Calculated properties

hydroxylated monoclinic HfO2(-111), with 2.3 terminal OH and 2.3 bridging OH per nm², surface O atom (bonded to Hf, and to Zr of the adsorbate; accepting an H bond from O; level with the adsorbate-free surface's top heavy atom) beside the adsorbed product of the step O-Zr(C5H5)(NMe2)2* + H2O → O-Zr(C5H5)(NMe2)(OH)* + HNMe2 (earlier: ZrCp(NMe2)3 binds at O-H and loses NMe2 as HNMe2), coverage 0.76 per nm² by r2SCAN ΔSCF on r2SCAN+rVV10 geometries (remark: its lab check passed, but had no case like this; the product may have lower forms) -> core-level O 1s binding energy (from the vacuum level of the adsorbate-free surface, calibrated to one measured line) 534.85 eV, core-level O 1s binding-energy shift (relative to the substrate's own line) -0.36 eV, initial-state part of the O 1s shift (relative to the substrate's own line) -0.31 eV, final-state (screening) part of the O 1s shift (relative to the substrate's own line) -0.05 eV
hydroxylated hexagonal La2O3(0001) (10.0 OH/nm²), surface O atom (bonded to 5 La; 3.3 Å below the adsorbate-free surface's top heavy atom) beside the adsorbed product of the step O-H* + AlCl3 → O-AlCl2* + HCl, 0.83 nm⁻² coverage by r2SCAN ΔSCF on r2SCAN+rVV10 geometries (remark: its lab check passed, but had no case like this; one of several forms of this termination; the surface is metastable, as it has a lower form; the product may have lower forms; a little less sure, as it converged slowly) -> core-level O 1s binding energy (from the vacuum level of the adsorbate-free surface, calibrated to one measured line) 531.61 eV